Calculated properties

180° domain wall on (010) in polar orthorhombic (Pca21) ZrO2, Pbca-like wall (tetragonal pattern reversed, polar layers in register), +1% biaxial strain across the polar axis by r2SCAN+rVV10 → mean Zr bond length inside a domain 2.170 angstrom, mean Zr bond length at the domain wall 2.168 angstrom, mean zirconium bond length at the transition state of the moving domain wall 2.159 angstrom
180° polarization domain wall on (10-10) in wurtzite-structure Al0.741Mg0.130Hf0.130N, zigzag inversion domain wall IDB*, one random distribution of the alloying elements, 216 sites in the model by r2SCAN on r2SCAN+rVV10 geometries (remark: not checked against measurements) → wall energy 167 mJ/m², mean ΔEDW,mig (flat wall, single step) 345 mJ/m²
interface between bcc W(110) and CsCl-structured RhAl(110), layers listed bottom to top, 11:6 commensurate supercell, up to 0.9% strain, close-packed directions misaligned by 9° between successive crystals by LAK + Landauer transport (remark: the same calculation in r2SCAN missed its lab check on sharp joins of pure metals; an idealized interface) → areal resistance 4.31 fΩ m², mean electron reflectance for upward incidence from the lower W 77.8 %, mean electron reflection probability for incidence from the upper RhAl 59.2 %, ballistic Landauer conductance per unit area 0.1591 ×10¹⁵ S/m²
bare Mo(110) versus amorphous SiO2 with 4.1 OH per nm², initial uptake of TaCl5 after the inhibitor (dimethylamino)trimethylsilane (100 Pa; a layer with a one-molecule gap in each cell wherever it stays), precursor at 10 Pa by transition-state theory on optB88-vdW//r2SCAN+rVV10 (no better than guessing on published processes) (remark: r2SCAN+rVV10 missed its lab check on sticking probabilities; first steps on ideal surfaces, not a film's selectivity; one patch of a glass that a learned potential made; the slab has a lower form; this approach missed its lab check on selectivity; uptake on Mo(110) may be too high) → log10(R_Mo(110)/R_SiO2) for uptake at 250 °C 3.4